DFT results

Compound & Case & Method & Remark & Result \\
\hline
hydroxylated m-HfO$_2$($\bar{1}$11) with terminal and bridging OH coverages of 2.3 and 2.3 nm⁻² & Hf atom (in C9H24HfN3O3; bonded to 3 N, and to 2 O of the surface) of the adsorbed product of the step O-Hf(NEtMe)3* + O3 → O-Hf(NEtMe)2(NMeCHMe-OOOH)* (earlier: Hf(NEtMe)4 binds at O-H and loses NEtMe as HNEtMe), adsorbate coverage of 0.76 per nm² & HSE06 ΔSCF on r2SCAN+rVV10 geometries & its lab check passed, but had no case like this; the product may have lower forms; less sure for a transition metal in a compound & core-level Hf 4f7/2 binding-energy shift (relative to the substrate's own line) -0.49 eV \\
OH-terminated α-cristobalite SiO$_2$(101) bearing 4.9 single Si–OH groups per square nanometer & Hf atom (in C8H19HfN2; bonded to 2 N and C, and to 2 O of the surface) of the adsorbed product of the step O-Hf(NEt2)3* → O-Hf(NEt2)(NEtCHMe)* + HNEt2 (earlier: Hf(NEt2)4 binds at O-H and loses NEt2 as HNEt2), adsorbate coverage of 0.61 per nm² & r2SCAN ΔSCF on r2SCAN+rVV10 geometries & not checked against measurements; the product may have lower forms; less sure for a transition metal in a compound & core-level Hf 4f7/2 binding-energy shift (relative to Hf bonded to 4 N in gaseous Hf(NEt2)4) 0.68 eV; initial-state part of the Hf 4f7/2 shift (relative to Hf bonded to 4 N in gaseous Hf(NEt2)4) 0.93 eV; final-state (screening) part of the Hf 4f7/2 shift (relative to Hf bonded to 4 N in gaseous Hf(NEt2)4) -0.25 eV \\